DFT results

Compound; Symmetry; Method; Remark; Result
tetragonal BaSn(SO₄)₂; I4̄; DFT (PBE); -; energy of formation -1.7 eV per atom
Mn2F3; P-31m; r2SCAN+U; -; volume 18 Å³ per atom
tetragonal Pt₂SI₂; I4₁/amd; rev-vdW-DF2; -; net moment 0.0 μB per atom
BiSF; P213; DFT (PBE); -; energy of formation -1.2 eV per atom
NaSr2Cu3As3; P-62m; r2SCAN+rVV10; -; volume 22 Å³ per atom
orthorhombic Li-Sn compound Li₇Sn₂; Imma; r2SCAN meta-GGA; -; net moment 0.0 μB per atom
hexagonal Y-Co compound YCo₅; P6/mmm; r2SCAN meta-GGA; -; energy of formation -0.1 eV per atom
tetragonal sodium iron copper arsenide (Na₂FeCuAs₂); P4̄m2; r2SCAN meta-GGA; -; volume 19 Å³ per atom
MgFeF6; C2/c; r2SCAN+U; the magnetic order is undecided; net moment 0.0 μB per atom
orthorhombic RbHSe·H₂O; Cmc2₁; HSE06 hybrid DFT; -; calculated least direct gap 4.14 eV
rhombohedral chromium vanadium oxide (CrVO₃); R3̄; DFT (PBE); -; energy of formation -2.1 eV per atom
cubic Ti-V compound TiV₃; Fm3̄m; DFT (PBE); -; calculated band gap 0.0 eV